First-principles data

Compound	System	Functional	Remark	Adsorption energy before reaction (negative if bound) [eV]
AlN(10-10) surface with one NH2 bonded to each topmost Al atom and one H to each topmost N atom	reaction N-AlMe(OiPr)* + N → N-AlMe(OCMe2)* + NH (hydrogen abstraction by a radical; following N-H* + AlMe2(OiPr) → N-AlMe(OiPr)* + CH4; the grafted Al is bonded to one N and one NH2 of the surface), in-plane supercell area of 0.93 nm²	RPBE//r2SCAN+rVV10	not checked against measurements; no other adsorption site was searched	0.02